| Formula | Case | Theory | Remark | Hole capture cross section by direct multiphonon emission at 300 K for the defect in charge state 0 [cm²] |
|---|---|---|---|---|
| monoclinic gallium sesquioxide | missing O atom (v_O), O site surrounded by 3 Ga atoms averaging 1.87 Å away, m_tot(q = +1) = 1 μB, m_tot(q = 0) = 0 μB, q = +1 not in its ground-state configuration | DD-r²SCAN + one-dimensional multiphonon theory with HSE06 coupling | one charge is never the lowest (negative U); the host also self-traps holes; such values missed their lab check badly, and real capture can be far faster | 3.2e-20 |